Calculated properties

According to DFT-r2SCAN, BaSrCu2O4 (Amm2, No. 38) (temp. 600 K) has a cubic-to-harmonic force ratio in percent at classical thermal displacements of 27, a percentage contribution of four-phonon processes to the scattering of heat-carrying phonons of 19 and a percentage contribution of tunneling to thermal conductivity of 20.
According to r2SCAN+U, Rb2Nb6VCl18 (R-3) (at 600 K) has a cubic-to-harmonic force ratio in percent at classical thermal displacements of 22, a percentage contribution of four-phonon processes to the scattering of heat-carrying phonons of 22 and a percentage contribution of tunneling to thermal conductivity of 30.
At the DFT-r2SCAN level, perovskite LuGaO3 (temp. 600 K) shows a cubic-to-harmonic force ratio in percent at classical thermal displacements of 20, a percentage contribution of four-phonon processes to the scattering of heat-carrying phonons of 14 and a percentage contribution of tunneling to thermal conductivity of 22.
According to DFT-r2SCAN, CaIr2P2 (P3221) (at 300 K) has a cubic-to-harmonic force ratio in percent at classical thermal displacements of 16, a percentage contribution of four-phonon processes to the scattering of heat-carrying phonons of 3 and a percentage contribution of tunneling to thermal conductivity of 3.